Relaxed structures from a DFT study of interstitial Be at the Sb core of the 90° Shockley partial in GaSb (F-43m)

They can include metastable forms and reference structures, such as a clean host or a free molecule. Learned potentials proposed many of the starting structures, and made any amorphous part.

The defect in the dipole's cell (BeGa288Sb288, charge -1), relaxed in r2SCAN:
577
Lattice="21.2393 -21.3152 0.0118 23.7565 21.3152 -0.032 0 0 17.3492" pbc="T T T"
Sb 22.121 -18.212 0.019
Ga 24.595 -17.313 0.016
Sb 16.963 -14.658 0.014
Sb 24.485 -14.656 0.009
Ga 19.47 -13.764 0.015
Ga 26.951 -13.721 0.002
Sb 11.876 -11.134 0.016
Sb 19.435 -11.1 0.01
Sb 26.913 -11.081 -0.003
Ga 21.942 -10.216 0.005
Sb 21.97 -7.555 0.007
Ga 16.973 -6.657 -0.001
Ga 24.474 -6.663 0.003
Ga 31.904 -6.718 0.001
Ga 9.307 -6.632 0.014
Sb 31.951 -4.082 0.008
Sb 9.217 -3.965 0.019
Sb 24.581 -4.005 0.007
Sb 39.192 -4.045 0.011
Ga 4.159 -3.109 0.018
Ga 19.644 -3.115 0
Ga 27.085 -3.104 0.004
Sb 19.993 -0.466 0
Sb 41.355 -0.468 0.012
Sb 27.338 -0.446 0.011
Ga 1.261 0.447 0.043
Ga 22.505 0.454 -0.012
Ga 29.841 0.461 0.01
Sb 38.341 3.019 0.013
Sb 22.847 3.102 -0.004
Sb 15.517 3.235 -0.003
Ga 33.088 3.812 -0.01
Ga 25.374 4.003 0
Ga 40.824 3.994 -0.002
Ga 17.994 4.057 -0.003
Sb 33.093 6.53 -0.015
Sb 18.067 6.69 -0.003
Sb 25.5 6.662 -0.005
Ga 28.025 7.538 -0.003
Ga 35.619 7.474 -0.009
Ga 20.551 7.571 -0.009
Sb 20.575 10.218 -0.007
Sb 28.065 10.203 -0.007
Ga 15.613 11.06 0.007
Ga 23.064 11.109 -0.012
Ga 30.586 11.08 0.001
Sb 15.586 13.695 0.033
Sb 23.028 13.763 -0.013
Sb 30.56 13.753 -0.009
Ga 18.046 14.627 -0.009
Ga 25.521 14.651 -0.015
Sb 25.419 17.309 -0.017
Ga 20.405 18.192 -0.006
Ga 34.437 -3.236 0.051
Sb 3.797 -0.451 0.103
Ga 8.603 0.429 0.079
Ga 38.827 0.365 0.118
Sb 34.841 -0.622 0.19
Ga 14.941 0.676 0.339
Ga 12.654 0.665 1.341
Sb 13.225 -3.87 2.003
Sb 11.875 3.157 2.024
Sb 30.631 -11.09 2.139
Ga 13.17 -6.562 2.093
Ga 15.85 -3.052 2.142
Sb 31.047 -0.496 2.126
Ga 7.033 4.056 2.123
Ga 14.287 4.151 2.129
Ga 9.419 7.598 2.096
Ga 24.136 18.19 2.15
Sb 18.386 -18.205 2.186
Ga 20.871 -17.303 2.187
Sb 20.749 -14.648 2.179
Sb 28.191 -14.619 2.152
Ga 15.648 -13.813 2.183
Ga 23.24 -13.761 2.174
Sb 15.646 -11.122 2.172
Sb 23.196 -11.104 2.17
Ga 33.132 -10.268 2.151
Ga 10.623 -10.185 2.185
Ga 18.167 -10.219 2.181
Ga 25.685 -10.205 2.17
Sb 25.707 -7.554 2.168
Sb 33.12 -7.644 2.151
Sb 10.634 -7.483 2.177
Sb 18.202 -7.544 2.187
Ga 20.728 -6.666 2.179
Ga 28.202 -6.673 2.156
Ga 35.585 -6.741 2.214
Sb 5.464 -3.975 2.196
Sb 20.846 -4.002 2.189
Sb 28.292 -4.02 2.159
Ga 23.369 -3.101 2.178
Ga 30.787 -3.149 2.171
Ga 38.024 -3.084 2.189
Ga 7.97 -3.027 2.231
Sb 37.464 -0.512 2.201
Sb 16.4 -0.434 2.242
Sb 23.642 -0.445 2.194
Ga 18.89 0.443 2.201
Ga 26.161 0.47 2.181
Ga 42.558 0.46 2.159
Sb 34.304 2.961 2.222
Sb 4.598 3.099 2.174
Sb 19.145 3.099 2.168
Sb 26.615 3.105 2.166
Ga 36.955 3.819 2.174
Ga 21.64 4.001 2.169
Ga 29.197 3.969 2.169
Sb 36.884 6.536 2.16
Sb 29.288 6.639 2.163
Sb 21.762 6.658 2.162
Sb 14.351 6.763 2.161
Ga 31.849 7.463 2.171
Ga 16.848 7.566 2.164
Ga 24.262 7.559 2.162
Sb 16.856 10.199 2.17
Sb 24.306 10.219 2.16
Sb 31.872 10.169 2.161
Ga 19.332 11.099 2.16
Ga 26.813 11.111 2.159
Sb 19.293 13.745 2.158
Sb 26.792 13.774 2.158
Ga 21.771 14.639 2.157
Ga 29.302 14.673 2.162
Sb 21.666 17.288 2.152
Sb 23.817 20.85 2.164
Sb 35.59 -4.109 2.258
Ga 33.58 0.367 2.33
Ga 5.097 0.455 2.256
Sb 7.685 -0.362 2.418
Sb 12.663 -0.382 3.87
Ga 12.075 -2.981 4.225
Ga 38.871 0.413 4.21
Ga 10.673 4.11 4.224
Sb 10.656 6.74 4.25
Sb 16.978 -14.655 4.345
Sb 24.48 -14.657 4.344
Ga 19.483 -13.763 4.346
Ga 26.958 -13.766 4.336
Sb 19.446 -11.101 4.343
Sb 26.907 -11.119 4.333
Ga 14.389 -10.173 4.329
Ga 21.953 -10.216 4.34
Ga 29.389 -10.245 4.315
Sb 21.985 -7.557 4.339
Sb 29.383 -7.613 4.323
Sb 14.405 -7.477 4.303
Ga 31.882 -6.828 4.317
Ga 24.487 -6.656 4.335
Sb 31.89 -4.215 4.313
Sb 39.226 -4.054 4.335
Sb 24.603 -4.001 4.335
Ga 27.109 -3.104 4.327
Sb 27.379 -0.453 4.327
Sb 41.391 -0.462 4.325
Ga 29.892 0.413 4.291
Ga 1.265 0.455 4.347
Sb 30.435 3.043 4.348
Sb 15.433 3.103 4.275
Sb 22.855 3.106 4.339
Sb 38.356 3.053 4.334
Sb 8.206 3.227 4.326
Ga 17.921 3.982 4.329
Ga 25.383 4.012 4.332
Ga 40.847 4 4.317
Sb 18.037 6.636 4.329
Sb 25.511 6.675 4.329
Ga 20.524 7.537 4.328
Ga 35.63 7.488 4.327
Ga 13.131 7.608 4.33
Ga 28.037 7.562 4.324
Sb 13.122 10.231 4.329
Sb 20.561 10.191 4.324
Sb 28.089 10.234 4.324
Ga 15.62 11.062 4.336
Ga 23.05 11.093 4.329
Ga 30.617 11.127 4.319
Sb 15.601 13.691 4.346
Sb 23.018 13.748 4.326
Sb 30.625 13.819 4.32
Ga 18.062 14.62 4.333
Ga 25.509 14.639 4.325
Sb 25.399 17.295 4.322
Ga 20.434 18.194 4.325
Sb 22.128 -18.207 4.357
Ga 24.603 -17.308 4.355
Sb 11.88 -11.124 4.35
Ga 16.949 -6.616 4.354
Ga 9.391 -6.513 4.354
Sb 17.034 -3.942 4.366
Sb 9.415 -3.8 4.359
Ga 34.32 -3.286 4.432
Ga 4.128 -3.122 4.354
Ga 19.604 -3.091 4.354
Sb 3.774 -0.461 4.36
Sb 19.944 -0.441 4.438
Ga 15.145 0.43 4.391
Ga 22.479 0.459 4.392
Ga 33.071 3.852 4.4
Sb 33.096 6.559 4.373
Ga 8.794 0.661 4.689
Sb 33.885 -0.686 4.834
Ga 11.075 0.651 5.698
Sb 31.259 -0.638 6.283
Sb 37.78 -0.482 6.416
Sb 11.821 3.142 6.373
Ga 9.429 7.582 6.439
Sb 18.374 -18.209 6.528
Ga 20.864 -17.31 6.528
Sb 20.743 -14.651 6.521
Sb 28.188 -14.61 6.521
Ga 15.703 -13.755 6.51
Ga 23.237 -13.766 6.517
Sb 15.673 -11.081 6.494
Sb 23.192 -11.108 6.512
Sb 30.634 -11.096 6.481
Ga 10.624 -10.182 6.517
Ga 18.192 -10.203 6.509
Ga 25.681 -10.213 6.5
Ga 33.122 -10.238 6.509
Sb 25.703 -7.562 6.504
Sb 33.117 -7.613 6.51
Sb 10.633 -7.483 6.521
Sb 18.226 -7.539 6.504
Ga 35.609 -6.785 6.53
Ga 20.749 -6.661 6.507
Ga 28.198 -6.691 6.495
Ga 13.165 -6.563 6.492
Sb 5.438 -4.011 6.512
Sb 20.872 -4.002 6.504
Sb 28.274 -4.047 6.497
Sb 13.211 -3.869 6.481
Ga 30.767 -3.224 6.461
Ga 7.932 -3.057 6.508
Ga 23.399 -3.1 6.505
Ga 37.988 -3.148 6.486
Sb 23.733 -0.451 6.522
Ga 26.245 0.47 6.507
Ga 42.578 0.459 6.493
Sb 4.596 3.114 6.515
Sb 19.116 3.091 6.506
Sb 26.615 3.116 6.501
Ga 14.304 4.012 6.461
Ga 21.626 3.993 6.5
Ga 29.173 3.995 6.483
Ga 37.057 3.968 6.506
Ga 7.043 4.069 6.523
Sb 36.953 6.64 6.495
Sb 14.329 6.663 6.481
Sb 21.753 6.654 6.5
Sb 29.281 6.661 6.495
Ga 16.818 7.529 6.492
Ga 24.258 7.549 6.496
Ga 31.823 7.53 6.504
Sb 16.846 10.169 6.497
Sb 24.302 10.209 6.496
Sb 31.861 10.213 6.498
Ga 19.328 11.07 6.494
Ga 26.809 11.095 6.493
Sb 19.303 13.715 6.488
Sb 26.781 13.756 6.492
Ga 21.774 14.639 6.496
Ga 29.289 14.642 6.486
Sb 21.678 17.293 6.494
Ga 24.149 18.2 6.498
Sb 23.866 20.867 6.511
Sb 35.584 -4.159 6.559
Ga 15.799 -3.01 6.557
Sb 7.347 -0.439 6.615
Ga 4.87 0.452 6.565
Ga 18.643 0.452 6.593
Sb 34.533 3.033 6.566
Sb 16.047 -0.348 6.743
Ga 35.311 0.454 6.744
Sb 11.07 -0.415 8.207
Ga 30.129 0.44 8.544
Ga 29.413 -10.2 8.649
Sb 14.441 -7.523 8.639
Sb 39.219 -4.087 8.639
Ga 11.713 -3.011 8.553
Sb 27.534 -0.449 8.611
Ga 38.89 0.404 8.614
Sb 30.474 3.086 8.622
Ga 10.686 4.091 8.559
Sb 10.646 6.718 8.607
Ga 13.13 7.57 8.646
Sb 22.128 -18.209 8.701
Ga 24.601 -17.308 8.695
Sb 24.49 -14.651 8.686
Sb 16.972 -14.648 8.687
Ga 19.479 -13.757 8.691
Ga 26.955 -13.715 8.678
Sb 11.882 -11.11 8.691
Sb 19.443 -11.092 8.685
Sb 26.921 -11.073 8.673
Ga 14.403 -10.203 8.667
Ga 21.951 -10.208 8.681
Sb 29.43 -7.557 8.662
Sb 21.984 -7.547 8.682
Ga 16.977 -6.651 8.675
Ga 24.492 -6.652 8.675
Ga 31.925 -6.697 8.676
Ga 9.307 -6.631 8.691
Sb 31.974 -4.052 8.665
Sb 9.216 -3.963 8.696
Sb 17.097 -3.988 8.669
Sb 24.613 -3.992 8.677
Ga 4.163 -3.112 8.699
Ga 19.646 -3.109 8.675
Ga 27.127 -3.09 8.663
Sb 19.994 -0.46 8.676
Sb 41.397 -0.467 8.66
Ga 1.283 0.451 8.742
Ga 22.507 0.458 8.662
Sb 38.353 3.044 8.674
Sb 8.268 3.108 8.662
Sb 22.849 3.106 8.671
Sb 15.513 3.235 8.673
Ga 33.083 3.907 8.671
Ga 25.378 4.008 8.666
Ga 40.846 4.004 8.671
Ga 17.99 4.061 8.671
Sb 33.099 6.598 8.658
Sb 18.064 6.694 8.668
Sb 25.499 6.666 8.668
Ga 28.025 7.542 8.666
Ga 35.634 7.507 8.66
Ga 20.548 7.573 8.668
Sb 13.122 10.199 8.653
Sb 20.574 10.219 8.67
Sb 28.065 10.207 8.668
Ga 15.619 11.035 8.667
Ga 23.064 11.108 8.665
Ga 30.586 11.083 8.675
Sb 15.6 13.662 8.68
Sb 23.031 13.761 8.666
Sb 30.56 13.756 8.666
Ga 18.062 14.589 8.65
Ga 25.524 14.651 8.665
Sb 25.424 17.307 8.666
Ga 20.419 18.184 8.657
Ga 34.48 -3.267 8.773
Sb 3.811 -0.452 8.791
Ga 8.601 0.429 8.758
Ga 14.934 0.677 9.017
Sb 34.977 -0.677 9.149
Ga 12.65 0.665 10.02
Sb 13.225 -3.868 10.679
Sb 37.576 -0.641 10.651
Sb 11.873 3.156 10.701
Sb 28.19 -14.619 10.829
Sb 15.648 -11.118 10.845
Sb 23.201 -11.1 10.846
Sb 30.625 -11.091 10.816
Ga 33.12 -10.264 10.833
Ga 25.691 -10.198 10.846
Sb 33.107 -7.637 10.84
Sb 25.72 -7.546 10.843
Ga 28.216 -6.661 10.832
Ga 13.171 -6.56 10.77
Sb 28.315 -4.006 10.832
Ga 38.01 -3.249 10.821
Ga 15.85 -3.051 10.817
Ga 23.384 -3.094 10.839
Ga 30.819 -3.146 10.842
Sb 31.115 -0.494 10.797
Sb 23.704 -0.443 10.831
Ga 26.254 0.46 10.776
Ga 42.537 0.461 10.838
Sb 19.143 3.104 10.842
Sb 26.633 3.105 10.824
Ga 36.938 3.832 10.83
Ga 21.639 4.005 10.841
Ga 29.211 3.963 10.821
Ga 7.033 4.057 10.801
Ga 14.284 4.15 10.806
Sb 36.884 6.547 10.827
Sb 29.295 6.638 10.825
Sb 21.76 6.662 10.838
Sb 14.351 6.761 10.838
Ga 9.417 7.596 10.772
Ga 16.848 7.563 10.839
Ga 24.262 7.56 10.837
Sb 16.857 10.193 10.842
Sb 24.306 10.219 10.838
Sb 31.871 10.182 10.84
Ga 19.331 11.098 10.839
Ga 26.813 11.109 10.836
Sb 19.291 13.744 10.839
Sb 26.792 13.772 10.838
Ga 21.769 14.637 10.833
Ga 29.302 14.67 10.841
Sb 21.661 17.288 10.828
Ga 24.13 18.191 10.828
Sb 23.801 20.851 10.846
Sb 18.387 -18.204 10.864
Ga 20.875 -17.3 10.867
Sb 20.75 -14.646 10.856
Ga 15.651 -13.81 10.855
Ga 23.242 -13.757 10.851
Ga 10.625 -10.181 10.864
Ga 18.169 -10.216 10.855
Sb 10.636 -7.48 10.854
Sb 18.206 -7.541 10.86
Ga 35.606 -6.859 10.881
Ga 20.733 -6.662 10.85
Sb 35.598 -4.251 10.926
Sb 5.465 -3.978 10.877
Sb 20.858 -3.998 10.857
Ga 7.97 -3.029 10.91
Sb 16.399 -0.433 10.915
Ga 18.887 0.448 10.873
Ga 5.102 0.455 10.943
Sb 34.281 3.016 10.88
Sb 4.6 3.098 10.853
Ga 31.848 7.482 10.855
Sb 7.689 -0.363 11.099
Ga 33.569 0.442 11.056
Sb 12.664 -0.383 12.547
Ga 12.076 -2.982 12.901
Ga 38.711 0.396 12.945
Ga 29.879 0.48 12.905
Sb 15.434 3.102 12.95
Ga 10.673 4.11 12.9
Sb 10.656 6.738 12.925
Sb 22.129 -18.207 13.035
Ga 24.604 -17.303 13.031
Sb 16.962 -14.671 13.02
Sb 24.485 -14.651 13.02
Ga 19.471 -13.773 13.022
Ga 26.963 -13.753 13.012
Sb 11.881 -11.131 13.026
Sb 19.44 -11.109 13.017
Sb 26.919 -11.103 13.009
Ga 14.388 -10.177 13.004
Ga 21.948 -10.22 13.014
Ga 29.403 -10.215 12.991
Sb 21.983 -7.559 13.011
Sb 29.411 -7.575 13.002
Sb 14.406 -7.479 12.977
Ga 24.485 -6.655 13.006
Ga 31.906 -6.732 13.007
Ga 16.949 -6.617 13.027
Ga 9.391 -6.515 13.032
Sb 31.949 -4.096 13.015
Sb 24.604 -3.998 13.003
Sb 39.206 -4.045 13.036
Sb 17.038 -3.943 13.037
Sb 9.417 -3.802 13.036
Ga 4.122 -3.122 13.031
Ga 19.609 -3.09 13.021
Ga 27.112 -3.1 12.995
Sb 3.761 -0.462 13.038
Sb 41.282 -0.471 12.956
Sb 27.379 -0.443 12.978
Ga 1.247 0.453 13.029
Ga 22.505 0.454 13.031
Sb 38.314 3.047 12.99
Sb 22.86 3.104 13.004
Sb 30.442 3.083 13.023
Sb 8.207 3.226 13.002
Ga 17.92 3.986 13.005
Ga 25.389 4.004 12.994
Ga 40.825 3.981 12.99
Sb 18.036 6.64 13.008
Sb 25.514 6.668 12.998
Ga 20.523 7.541 13.006
Ga 35.627 7.479 13.007
Ga 13.129 7.607 13.004
Ga 28.042 7.551 12.995
Sb 13.121 10.228 13.004
Sb 20.557 10.195 13.006
Sb 28.091 10.225 12.997
Ga 15.626 11.034 13.02
Ga 23.047 11.094 13.006
Ga 30.617 11.125 13.002
Sb 15.609 13.655 13.039
Sb 23.012 13.75 13.005
Sb 30.626 13.817 13
Ga 18.053 14.623 13.014
Ga 25.504 14.638 13.002
Sb 25.391 17.295 13
Ga 20.415 18.194 12.993
Ga 34.43 -3.254 13.075
Sb 34.788 -0.634 13.111
Sb 19.963 -0.441 13.095
Ga 15.147 0.429 13.065
Ga 33.092 3.859 13.103
Sb 33.093 6.561 13.052
Ga 8.799 0.661 13.368
Ga 11.078 0.653 14.374
Sb 11.823 3.143 15.047
Sb 30.766 -0.614 15.14
Ga 14.306 4.011 15.135
Ga 9.428 7.583 15.111
Sb 18.352 -18.215 15.2
Ga 20.848 -17.319 15.199
Sb 20.733 -14.66 15.195
Sb 28.188 -14.61 15.195
Ga 15.676 -13.788 15.187
Ga 23.228 -13.774 15.19
Sb 15.658 -11.107 15.169
Sb 23.183 -11.117 15.186
Sb 30.632 -11.096 15.154
Ga 10.624 -10.191 15.195
Ga 18.178 -10.218 15.183
Ga 25.672 -10.222 15.174
Ga 33.117 -10.234 15.179
Sb 18.217 -7.551 15.177
Sb 25.683 -7.575 15.178
Sb 33.112 -7.608 15.183
Sb 10.634 -7.491 15.196
Ga 35.608 -6.801 15.211
Ga 20.741 -6.668 15.178
Ga 28.174 -6.711 15.171
Ga 13.166 -6.567 15.167
Sb 35.591 -4.183 15.235
Sb 28.225 -4.072 15.179
Sb 5.437 -4.012 15.185
Sb 20.864 -4.008 15.174
Sb 13.214 -3.872 15.155
Ga 30.714 -3.265 15.183
Ga 7.931 -3.057 15.183
Ga 23.39 -3.107 15.174
Ga 37.971 -3.118 15.197
Ga 15.803 -3.012 15.229
Sb 23.715 -0.456 15.181
Sb 37.704 -0.462 15.218
Ga 42.483 0.443 15.158
Ga 4.87 0.451 15.234
Ga 26.217 0.477 15.164
Sb 34.489 2.855 15.219
Sb 4.598 3.113 15.189
Sb 19.12 3.089 15.178
Sb 26.605 3.116 15.175
Ga 37.001 3.892 15.195
Ga 21.631 3.987 15.17
Ga 29.162 3.99 15.174
Ga 7.043 4.07 15.197
Sb 21.756 6.649 15.172
Sb 36.924 6.584 15.173
Sb 14.331 6.661 15.154
Sb 29.28 6.656 15.173
Ga 16.819 7.531 15.176
Ga 24.261 7.543 15.168
Ga 31.826 7.514 15.193
Sb 16.845 10.171 15.192
Sb 24.303 10.204 15.169
Sb 31.862 10.2 15.178
Ga 19.323 11.083 15.174
Ga 26.81 11.089 15.167
Sb 19.288 13.732 15.178
Sb 26.78 13.752 15.165
Ga 21.761 14.647 15.172
Ga 29.287 14.641 15.162
Sb 21.657 17.302 15.172
Ga 24.131 18.204 15.17
Sb 23.804 20.866 15.171
Sb 7.346 -0.44 15.288
Ga 33.299 -0.441 15.34
Ga 18.658 0.449 15.257
Be 35.461 0.492 15.285
Sb 16.058 -0.35 15.413
Sb 11.072 -0.416 16.88
Ga 11.714 -3.012 17.226
Ga 10.688 4.093 17.232
Ga 14.395 -10.217 17.341
Ga 29.405 -10.212 17.324
Sb 29.412 -7.573 17.336
Sb 14.438 -7.534 17.313
Sb 17.095 -3.993 17.344
Sb 8.27 3.109 17.334
Sb 30.428 3.066 17.326
Sb 10.648 6.721 17.28
Ga 13.132 7.57 17.316
Sb 13.125 10.199 17.319
